With HSE06 at r2SCAN's lattice, we obtain for C on O's site next to Ge on Zr's site in monoclinic ZrO2 (space group P21/c) (charge -2, at a 4-fold site of O, C1 symmetry) a bond length r(C–Ge) in the defect centre of 1.888 Å.